First-principles data

DFT (PBEsol) gives CsCuSe [Cmcm] (+2.4% strain applied along the [100] axis) a strain energy of 1.126 meV/atom and a σ_uniaxial (tensile > 0) of 0.430 GPa.
PET-OMat-S (machine-learned potential) gives HgP2 [Pna21] (+1.5% uniaxial strain along [001]) a strain energy of 0.950 meV/atom and a σ_uniaxial (tensile > 0) of 0.862 GPa.
DFT (PBEsol) gives SrHfO3 [Cmcm] (-1.5% biaxial strain in the (010) plane) a strain energy of 4.872 meV/atom and a half-trace of the in-plane stress tensor (compression negative) of -3.722 GPa.
r2SCAN+rVV10 predicts that K2YO6I [Fm-3m] (+3% biaxial strain in the (001) plane) has a strain energy of 20.88 meV/atom and a half-trace of the in-plane stress tensor (compression negative) of 7.983 GPa.
r2SCAN meta-GGA predicts that Cs2MgH4 [I4/mmm] (-1.6% uniaxial strain along [100]) has a strain energy of 0.508 meV/atom and a σ_uniaxial (tensile > 0) of -0.521 GPa.
DFT (PBEsol) predicts that corundum-type indium oxide [R-3c] (ε_biax = +1.5% in the (11-20) plane) has a strain energy of 4.066 meV/atom and a half-trace of the in-plane stress tensor (compression negative) of 3.342 GPa.
HSE06 hybrid DFT gives Na2NiZnO4 [P2/m] (-2.4% uniaxial strain along [100]) a strain energy of 3.954 meV/atom and a σ_uniaxial (tensile > 0) of -5.330 GPa.
DFT-LDA predicts that SnTaNbO6 [Cm] (-0.5% biaxial strain in the (001) plane) has a strain energy of 0.475 meV/atom and a half-trace of the in-plane stress tensor (compression negative) of -1.098 GPa.
MACE-MPA-0 (machine-learned potential) predicts that ordered AlP0.5Sb0.5 [Pmc21] (uniaxial ε_[001] = +2.4%, ε⊥ = 0) has a strain energy of 6.135 meV/atom and a σ_uniaxial (tensile > 0) of 3.213 GPa.
r2SCAN meta-GGA gives hafnium oxide [Pca21] (ε_biax = +2% in the (100) plane) a strain energy of 12.90 meV/atom and a half-trace of the in-plane stress tensor (compression negative) of 9.203 GPa.
N12 predicts that ordered CdSe0.6Te0.4 [R3m] (+1.5% strain applied along the [0001] axis) has a strain energy of 1.055 meV/atom and a σ_uniaxial (tensile > 0) of 0.865 GPa.
PET-MAD-S 1.6 (machine-learned potential) predicts that CaO [P63/mmc] (+1.5% biaxial strain in the (0001) plane, other dimensions held) has a strain energy of 5.166 meV/atom and a half-trace of the in-plane stress tensor (compression negative) of 3.913 GPa.
GFN1-xTB (tight binding) predicts that zinc-blende SiGe [F-43m] (+2.25% uniaxial strain along [110]) has a strain energy of 3.625 meV/atom and a σ_uniaxial (tensile > 0) of 2.217 GPa.
PET-OMat-S (machine-learned potential) gives aluminum niobate [I-4m2] (ε_biax = -2% in the (001) plane) a strain energy of 9.857 meV/atom and a half-trace of the in-plane stress tensor (compression negative) of -6.696 GPa.
HISS+SOC gives Ga3In3P4Sb2 [P3m1] (+1.5% shear deformation between [11-20] and [1-100]) (remark: doubtful: the result may have an error that comes from the set-up or the analysis) a strain energy of 1.114 meV/atom and a shear stress of 0.860 GPa.
r2SCAN+D4 gives ordered InAs0.5P0.25Sb0.25 [I-4] (ε_biax = +2% in the (001) plane) a strain energy of 5.380 meV/atom and a half-trace of the in-plane stress tensor (compression negative) of 1.449 GPa.
Stillinger-Weber (force field) gives zinc-blende ZnSe (+0.5% strain applied along the [110] axis) a strain energy of 0.132 meV/atom and a σ_uniaxial (tensile > 0) of 0.360 GPa.
r2SCAN meta-GGA predicts that silver thiophosphate [P-43m] (+1.5% (111) biaxial strain, out-of-plane dimension fixed) has a strain energy of 3.665 meV/atom and a half-trace of the in-plane stress tensor (compression negative) of 1.726 GPa.
r2SCAN meta-GGA predicts that Cl6LiNa2Rh [R3] (-0.8% strain applied along the [0001] axis) has a strain energy of 0.097 meV/atom and a σ_uniaxial (tensile > 0) of -0.160 GPa.
SevenNet-0 (machine-learned potential) gives AsIn6P4Sb [Cm] (ε_biax = -3% in the (010) plane) a strain energy of 12.47 meV/atom and a half-trace of the in-plane stress tensor (compression negative) of -2.307 GPa.
r2SCAN meta-GGA predicts that ordered Ga0.2Al0.8P [I-4] (+1% (110) biaxial strain, out-of-plane dimension fixed) has a strain energy of 2.688 meV/atom and a half-trace of the in-plane stress tensor (compression negative) of 2.058 GPa.
r2SCAN meta-GGA predicts that Al5As2Ga2Sb5 [R3m] (+2.4% strain applied along the [0001] axis) has a strain energy of 5.315 meV/atom and a σ_uniaxial (tensile > 0) of 2.587 GPa.
r2SCAN+D4 gives CaI6RbSb [P312] (+1.5% (0001) biaxial strain, out-of-plane dimension fixed) a strain energy of 2.121 meV/atom and a half-trace of the in-plane stress tensor (compression negative) of 0.484 GPa.
r2SCAN-L predicts that Cu2GeS2Te [Imm2] (+1% strain applied along the [010] axis) has a strain energy of -0.907 meV/atom and a σ_uniaxial (tensile > 0) of 0.840 GPa.